[Ru(C6H4NO2)(H2O)4]²⁺ dissolved in water, octahedral, doublet, ligand bound by 1 carboxyl O and 1 ring N; ligand, in any protonation state: picolinate | B3LYP-D4/C-PCM with no outer waters | bond distance d(O–H) for the H with the most positive atomic charge 0.974 Å | ZPE correction 519.1 kJ/mol | coordination number of Ru 6
amorphous ternary oxide containing indium and gallium in a mole ratio of 1 to 1, O atom (bonded to 4 In; 2.49 Å from the defect) at an O vacancy holding two H (charge +2; as one H on metal and a hydroxyl; the missing O was bonded to 2 In and 1 Ga; nearest metals Ga at 1.9 Å, In at 2.3 Å, In at 2.3 Å, Ga at 3.6 Å and In at 3.7 Å) | r2SCAN (remark: such values missed their lab check; a learned potential made the glass) | electric quadrupole coupling constant C_Q of the O-17 nucleus -1.81 MHz | asymmetry ηQ of the quadrupole coupling tensor 0.68
methylated amorphous SiO2 with 2.8 × 10¹⁴ Si-CH3/cm² and 1.4 × 10¹⁴ OH/cm² (SiOCH model), reaction O-H* + Hf(OiPr)4 → O-Hf(OiPr)3* + iPrOH (Hf(OiPr)4 = tetraisopropoxohafnium), 1.45 nm² cell | HSE06-D3(BJ)//r2SCAN+rVV10 (remark: r2SCAN+rVV10 missed its lab check on barriers; one patch of a glass that a learned potential made; the slab may have a lower form) | activation barrier from the adsorbed state 0.24 eV | transition-state energy referenced to the reactants at infinite separation -1.25 eV
Ge in place of one Rh atom 0.7 Å below the stepped Rh(211) surface | rev-vdW-DF2 | Ge z-coordinate relative to the top atoms of the clean slab (positive towards vacuum) -0.66 Å | off-center displacement of Ge 0.09 Å | minimum Ge–Rh interatomic distance 2.59 Å | Bader charge of the germanium atom 0.41 e | maximum atomic displacement d_max in the host 0.09 Å
the gas-phase dissociative ionization e⁻ + Ni(CO)(PH3) → Ni(PH3) + CO⁺ + 2 e⁻ | r2SCAN-D4//ωB97X-D3(BJ) (remark: not checked against measurements) | 0 K thermochemical threshold energy 16.38 eV
gaseous SnCpMe3⁻, doublet, rearranged, anion of: (cyclopentadienyl)trimethyltin | ωB97X-D3(BJ) | zero point energy (ZPE) 5.112 eV
amorphous InGaZnO_x (In/Ga/Zn molar ratio 2/2/1), O atom (bonded to 3 In and 1 Ga at 1.88 to 2.48 Å), defect-free, quenched sample 3 | LAK on r2SCAN geometries (remark: such values missed their lab check; a learned potential made the glass) | electric quadrupole coupling constant C_Q of the O-17 nucleus 2.80 MHz
silicon (100) surface, 2×1 dimer reconstruction, with one chlorine atom on each dimer atom, reaction HfCl4 → HfCl4 (which only trades Cl with the surface, and is left with no bond to it), 1.18 nm² cell | rev-vdW-DF2//r2SCAN+rVV10 (remark: r2SCAN+rVV10 missed its lab check on barriers) | activation barrier from the adsorbed state 0.81 eV | transition-state energy referenced to the reactants at infinite separation 0.52 eV
the gas-phase reaction Ni(C2H4)(CO)3 → Ni(CO)3 + C2H4 | ωB97M-V//PBE0-D3(BJ) (remark: this method missed its lab check) | bond dissociation enthalpy, ΔH_298 62.3 kJ/mol | G(products) − G(reactants) at 298 K and 1 bar 19 kJ/mol | G(products) − G(reactants) at 500 K and 1 bar -12 kJ/mol | G(products) − G(reactants) at 700 K and 1 bar -42 kJ/mol
bare hexagonal La2O3(0001), top La atom (originally bonded to 6 O), 1.20 nm² cell | r2SCAN+rVV10 | atoms-in-molecules (AIM) Bader charge of La 2.09 e | shortest La–surface bond length 2.35 Å
the fourth intermediate in the aqueous cleavage of the Si-N bond of Si(OSiH3)2(NH2)-NHSiH3 (a cluster model of silicon oxynitride) by F⁻, 3 further explicit waters, etchant at 1 mol/L, associative path; at this point: adduct | ωB97M-V/SMD//B3LYP-D4 | Wiberg bond index (WBI) for the Si-N bond to the departing group 0.44 | IAO atomic charge at the Si centre 1.81 e | partial charge on the leaving nitrogen from intrinsic atomic orbital analysis -0.96 e | Wiberg bond index of the newly formed Si–F bond 0.49
V_O defect in amorphous InGaZnO4 with a low density of 4.75 g/cm³, 168-atom sample no. 3, Fermi level at the conduction band minimum, against ½O2 | HSE06 (relaxed in HSE06) (remark: a learned potential made the glass; not checked against measurements) | formation energy of the most stable site plus percolation barrier for migration, charge +2 4.33 eV
gas-phase reaction Cu(OMe) → CuH + HCHO | CCSD(T)//PBE0-D3(BJ) (remark: not checked against measurements; a large T1 diagnostic) | enthalpy change of the reaction at 298 K 70.5 kJ/mol
amorphous InGaZnO_x (In/Ga/Zn molar ratio 4/2/3), Zn atom (bonded to 4 O at 1.91 to 2.05 Å), defect-free, quenched sample 1 | r2SCAN with semicore states (remark: such values missed their lab check; a learned potential made the glass) | ⁶⁷Zn quadrupole coupling constant (C_Q) -13.9 MHz
gas-phase dissociative electron attachment e⁻ + Mo(EtCp)(CO)2(NO) → Mo(CO)2(NO) + EtCp⁻ | ωB97M-V//ωB97X-D3(BJ) (remark: not checked against measurements; the double hybrid and the other functionals disagree) | 0 K thermochemical threshold energy 3.47 eV
dissociation of RuOBr3 into RuBr3 and O in the gas phase | CCSD(T)//ωB97X-D3(BJ) (remark: not checked against measurements; some of this molecule's thresholds have a large triples correction) | ΔE_diss(0 K) 4.35 eV
gas-phase dissociative ionization e⁻ + nPrOH → CH2CH2OH + CH3⁺ + 2 e⁻, parent molecule: 1-propanol | ωB97M-V//ωB97X-D3(BJ) | 0 K thermochemical threshold energy 13.55 eV
monoclinic HfO2 (P21/c), Si on Hf's site, in its lowest form at each charge | DD-r2SCAN (remark: the supercell may bias an open shell's anisotropy; not checked against measurements) | biaxial strain coefficient of the formation energy ((001) plane, tensile strain positive) in charge state +1, Fermi energy at the valence-band maximum 225 meV/% | rate of change of formation energy with axial tensile strain, stress applied along [100] only, charge +1, electron chemical potential at the valence band maximum 86 meV/%
beta-Si3N4, substitutional Mn on the Si site, charge +1, spin 1, about Cs symmetry, nucleus: Si with 4 N at 1.72 to 1.75 Å, 2.95 Å from the atom with the most spin, mean of 2 alike | PBEsol on HSE06 geometries | N↑ − N↓ in the atom's Voronoi cell 0.010 electrons
amorphous ternary oxide containing indium and zinc in a mole ratio of 1 to 3, O atom (bonded to 1 In and 2 Zn; to 1 In and 3 Zn without the defect; 2.56 Å from the defect) at interstitial H (charge -1; as a hydroxyl; nearest metals Zn at 2.2 Å, Zn at 2.4 Å, Zn at 2.4 Å, In at 2.6 Å and Zn at 2.7 Å) | HSE06 on r2SCAN geometries (remark: such values missed their lab check; a learned potential made the glass; it may ionize in a larger cell; metals trap two of the electrons, and in HSE06 such forms are almost never as stable as charge +1; includes a lasting rearrangement of the glass) | electric quadrupole coupling constant C_Q of the O-17 nucleus 4.37 MHz
bilayer of WSSe (S-W-Se from the bottom) on MoSe2 sliding from AbA BcB to AbA CaC stacking, sites lettered from the bottom, anions in capitals, strained to a common lattice | rev-vdW-DF2 (remark: not checked against measurements) | lattice constant 3.261 Å | change in the electrostatic potential jump, upper minus lower vacuum 128.6 mV | switchable vertical polarization in 2D (half the absolute difference in areal dipole density between the two states) 0.569 pC/m
Heusler Pd2ScAl (Fm-3m, #225) | HSE06 (remark: not checked against measurements; the lattice has imaginary phonons at 295 K in one or more functionals) | resistivity–mean free path product, constant-λ approximation 9.51 ×10⁻¹⁶ Ω m²
zinc-blende CdS (F-43m), interstitial C | DD-RSH-CAM | minimum C–S interatomic distance in charge state +4 1.71 Å | minimum C–S interatomic distance in charge state +3 1.74 Å | minimum C–S interatomic distance in charge state +1 1.59 Å | minimum C–S interatomic distance in charge state 0 1.66 Å
an isolated pair of neutral Fe and Pb atoms, lowest electronic state found, relative to the separate atoms | scalar-relativistic PBE0 (remark: not checked against measurements; lacks spin-orbit coupling, which matters here) | interaction energy at a separation of 1 Å 189.8 eV | interaction energy at a separation of 1.1 Å 124.1 eV | interaction energy at a separation of 1.2 Å 81.62 eV | interaction energy at a separation of 1.3 Å 53.41 eV | interaction energy at a separation of 1.4 Å 35.13 eV | interaction energy at a separation of 1.5 Å 22.58 eV
thermal ALD of Ru on Ru(0001) from RuCl4, then (CH3)3CNH2, doses: 10 Pa for 2 s then 100 Pa for 10 s, with 5 s purges | a mean-field microkinetic model on optB88-vdW//rev-vdW-DF2 (worse than guessing on published processes) (remark: this model missed its lab check; unlimited, CVD-like growth from an endless supply of gas) | net growth per cycle of ruthenium at a deposition temperature of 300 °C 1.9 atoms/nm² | net growth per cycle of ruthenium at a deposition temperature of 400 °C 22 atoms/nm²
an isolated pair of neutral Al and Rh atoms, lowest electronic state found, head-on collision, by centre-of-mass energy | scalar-relativistic CCSD(T) (remark: not checked against measurements) | apsis of the collision at 1 eV 1.638 Å | apsis of the collision at 3 eV 1.567 Å | apsis of the collision at 10 eV 1.419 Å | apsis of the collision at 30 eV 1.228 Å | apsis of the collision at 100 eV 0.988 Å | apsis of the collision at 300 eV 0.751 Å
GaAs (F-43m), ordered alloy with Y on 1 of 8 Ga sites, neutral Ga7YAs8 cell of symmetry F-43m, in tension along [111], other stresses relaxed | r2SCAN | strain energy at 13.8% tensile strain 106.4 meV atom⁻¹ | strain energy at 15% tensile strain 120.2 meV atom⁻¹
polar orthorhombic (Pca21) ZrO2 with Ga on 6.25% of the cation sites and compensating vacancies on 1.56% of the O sites, (001) film at -2% biaxial strain, one quasi-random Zr30Ga2O63 cell | r2SCAN+rVV10 | calculated density 6.143 g cm⁻³ | effective frequency of the polar phonons 295 cm^-1
clean C54 TiSi2(001) surface, C atom (in C4F3; bonded to F and 2 C) of reacted hexafluorobutadiene (split into C4F3 (on Si and Ti) and 3 × F (on Ti)), coverage 0.64 per nm² | RPBE ΔSCF on r2SCAN+rVV10 geometries (remark: its lab check passed, but had no case like this; the thin slab distorts; the surface is metastable, as it has a lower form; other products may be lower) | C 1s XPS peak position on a Fermi-referenced binding-energy scale calibrated with one measured line 286.00 eV
a-Al2O3 slab with 7.2 surface OH per nm², MoOCl4 adsorbed on a full inhibitor layer of aniline (bound by aniline + OH* → C6H6N* + H2O; 4.5 per nm²), 1.11 nm² cell | transition-state theory on rev-vdW-DF2//r2SCAN+rVV10 (remark: not checked against measurements; one patch of a glass that a learned potential made; the adsorbed precursor is ionized, so this holds only at about one per cell; the slab has a lower form; with estimated vibrations) | Arrhenius E_des for intact molecular desorption at 400 °C 0.52 eV | log10 of the molecular desorption rate constant in s⁻¹ at 250 °C 11.2 | log10 of the molecular desorption rate constant in s⁻¹ at 400 °C 12.4 | log10 of the molecular desorption rate constant in s⁻¹ at 550 °C 13.1
interstitial H near the interface of orthorhombic Hf0.5Zr0.5O2(100) on amorphous SiO2, 1.4 Å into the amorphous SiO2 from interface 2, bonded to 1 O at charge +1, bonded to 1 Hf + 1 Zr at charge -1, Fermi level at the VBM of orthorhombic Hf0.5Zr0.5O2, against H2 molecules | r2SCAN (remark: one site in one model; not checked against measurements) | E_f (q = +1) -3.15 eV
the aqueous cleavage of the B-O bond of B(OH)2-OB(OH)2 (a cluster model of B2O3) by acid hydrolysis with H3O⁺, 3 further explicit waters, etchant at 1 mol/L, an alternative to the lowest path found, associative path | ωB97M-V/SMD//B3LYP-D4 (remark: this method missed its lab check; probably too high, as the hydronium must stay beside the bond) | activation free energy at 25 °C (largest rise from the reactants or any earlier minimum) 71.5 kJ/mol